First-principles data

1. monoclinic HfZrSe$_4$ (P2/m): HSE06+D3(BJ) energy of mixing ΔE$_{mix}$ (reference states: ZrSe$_2$ and HfSe$_2$, both in space group R$\bar{3}$m) 0.636 meV per atom